Ba3 Hf2 S7 [I4/mmm, tetragonal] by r²SCAN+rVV10 → conduction-band density-of-states effective mass 0.70 m_e, conduction band effective density of states Nc at 300 K 1.5e+19 cm^-3, ΔE to next CB 0.08 eV, hole mass 1.1 m_e, DOS effective mass m*_DOS (holes) 1.9 m_e, hole effective density of states (Nv) at 300 K 6.7e+19 cm^-3